Calculations on rhombohedral K₃Tl₃ZrO₈ (R-3m) with DFT (r2SCAN) yield a cell volume per atom of 16.5 Å^3/atom.

With r²SCAN+rVV10, we obtain for trigonal FrPbBiCl₆ (P312) a n(Cl 3p) per atom summed over filled states of 5.5 and a chlorine 3p band centre (filled states only, valence band top at zero) of -1.56 eV.

Calculations on YCo2GeSi (I4mm) with DFT (r2SCAN) yield a n(Y 4d) per atom summed over filled states of 2.2, an occupied Y 4d band centre relative to EF of -3.03 eV, a n(Co 3d) per atom summed over filled states of 8.0, an occupied Co 3d band centre relative to EF of -2.06 eV, a n(Ge 4s) per atom summed over filled states of 1.3 and an occupied Ge 4s band centre relative to EF of -9.57 eV.

Calculations on monoclinic MgGa₂As₂ (P2/m) with DFT (r2SCAN) yield an occupied As 4p band centre relative to EF of -3.16 eV.

Calculations on SrNi2In5 (Immm) with DFT (r2SCAN) yield an unscreened free-carrier plasma energy ħω_p of 4.40 eV, a lowest of the three principal unscreened plasma energies of 3.93 eV, a lowest-energy plasmon of 11.61 eV, a plasmonic FOM (−Re ε/Im ε) at 633 nm of 0.28, a solar absorptance of an opaque sample of 38 % and a VLT (10 nm film) of 26 %.

With DFT (r2SCAN), we obtain for hexagonal Pd₂AsTe (P-6m2) a calculated Eg of 0.00 eV.

With r²SCAN+rVV10, we obtain for monoclinic NH₄(H₃PO₄)(H₂PO₄) (P2₁/c) a formation energy relative to the convex hull of 0.0 meV per atom, a cohesive energy of 4.22 eV per atom and a theoretical density of 2.00 g/cc.

Calculations on tetragonal La₂MnIr₃Sb₄ (P-4m2) with DFT (r2SCAN) yield a cell volume per atom of 22.3 Å^3/atom.

Calculations on cubic HfPdAuGa (F-43m) with DFT (r2SCAN) yield a n(Hf 5d) per atom summed over filled states of 3.0, an occupied Hf 5d band centre relative to EF of -3.20 eV, a n(Pd 4d) per atom summed over filled states of 9.3, an occupied Pd 4d band centre relative to EF of -3.52 eV, a n(Au 5d) per atom summed over filled states of 9.5 and an occupied Au 5d band centre relative to EF of -5.72 eV.

Calculations on hexagonal K₄Na₂BiAs (P-6m2) with r²SCAN+rVV10 yield an effective mass of electrons of 0.13 m_e.

Calculations on hexagonal Y₆MnTe₂ (P-62m) with r²SCAN+rVV10 yield a stiffness coefficient c11 of 101 GPa, a stiffness coefficient c12 of 44.5 GPa, a stiffness coefficient c13 of 36.9 GPa, a stiffness coefficient c33 of 80.2 GPa and a stiffness coefficient c44 of 46.3 GPa.

With r²SCAN + SOC, we obtain for hexagonal Mn₄GeSiC₂ (P-6m2) a magneto-crystalline anisotropy energy density K_MCA of -0.67 MJ/m³ and an E_MAE of -0.091 meV per magnetic atom.